DFT results

formula; system; method; remark; result
solution-phase Si-Si bond oxidation of Si(OH)3-SiH2OH (Si cluster model, oxidizer: H2O2, solvent: water); 3 further explicit waters, etchant at 1 mol/L, multistep oxidation; ωB97M-V/SMD//B3LYP-D4; "this method missed its lab check; in ωB97M-V/SMD it lies below a neighboring minimum, so is no barrier from that side"; Gibbs free energy change from the isolated reactants to the second transition state (hydrogen transfer) at 25 °C 60.6 kJ mol⁻¹
the aqueous cleavage of the Si-H bond of SiH(GeH3)F-H (a cluster model of SiGe) by OH⁻; 3 further explicit waters, etchant at 1 mol/L, associative path; ωB97M-V/C-PCM//B3LYP-D4; "this method missed its lab check; no saddle was found, so a constrained structure stands in for it"; Gibbs energy at 25 °C of the second transition state, where the silicon–hydrogen bond breaks, referenced to infinitely separated reactants 19.0 kJ mol⁻¹
the aqueous cleavage of the Ge-Ge bond of Ge(GeH3)(OH)2-GeH3 (a cluster model of germanium) by HF; 2 further explicit waters, etchant at 1 mol/L, direct path with no adduct; r2SCAN-D4/SMD//B3LYP-D4; "this method missed its lab check; in ωB97M-V/SMD it lies below a neighboring minimum, so is no barrier from that side"; Gibbs free energy change from the isolated reactants to the second transition state (hydrogen transfer) at 25 °C 108.9 kJ mol⁻¹
HF-induced splitting of SiF3-NHCH3 (SiCN model cluster) at its Si–N bond under aqueous conditions; 3 further explicit waters, etchant at 1 mol/L, associative path; ωB97M-V/C-PCM//B3LYP-D4; "this method missed its lab check; in ωB97M-V/SMD it lies below a neighboring minimum, so is no barrier from that side"; Gibbs free energy of TS2 (2 H transfers) relative to the separated reactants at 25 °C 5.3 kJ mol⁻¹
the aqueous cleavage of the Si-As bond of SiH2(OH)-AsH2 (a cluster model of arsenic-doped silicon) by acid hydrolysis with H3O⁺; 3 further explicit waters, etchant at 1 mol/L, associative path; ωB97M-V/C-PCM//B3LYP-D4; "this method missed its lab check; no saddle was found, so a constrained structure stands in for it; in ωB97M-V/SMD it lies below a neighboring minimum, so is no barrier from that side; probably too high, as the hydronium must stay beside the bond"; Gibbs free energy of TS2 (Si–O bond formation) relative to the separated reactants at 25 °C 79.1 kJ mol⁻¹
aqueous HCl etching of the Ge-O bond in a Ge(GeH3)2(OH)-OGeH3 cluster modelling native germanium oxide; 3 further explicit waters, etchant at 1 mol/L, its parts already together, associative path; ωB97M-V/SMD//B3LYP-D4; "this method missed its lab check; in ωB97M-V/SMD it lies below a neighboring minimum, so is no barrier from that side"; Gibbs energy at 25 °C of the second transition state, where the germanium–oxygen bond breaks, referenced to infinitely separated reactants 1.5 kJ mol⁻¹
NH2O⁻-induced rupture of the Si–Si bond in the model silicon cluster SiH3-SiH3 in water; 3 further explicit waters, etchant at 1 mol/L, associative path; PBE0-D3(BJ)/SMD//B3LYP-D4; "this method missed its lab check; in ωB97M-V/SMD it lies below a neighboring minimum, so is no barrier from that side; the vibrations don't confirm a saddle"; Gibbs energy of the second transition state relative to the separated reactants (Si-O forms and Si-Si breaks, 25 °C) 48.4 kJ/mol
Si–O bond cleavage in Si(OH)3-OSn(OH)3 (tin silicate cluster model) by H3PO4 in aqueous solution; 3 further explicit waters, etchant at 1 mol/L, associative path; PBE0-D3(BJ)/SMD//B3LYP-D4; "this method missed its lab check; in ωB97M-V/SMD it lies below a neighboring minimum, so is no barrier from that side; includes the metal's uptake of water; the metal may hold too few waters; forms with a further bridge, which can be much lower, were left out"; "Gibbs free energy change from the isolated reactants to the second transition state (hydrogen transfer) at 25 °C -10.0 kJ mol⁻¹; Gibbs free energy of the fourth transition state (H transfer) relative to the separated reactants at 25 °C 2.4 kJ mol⁻¹"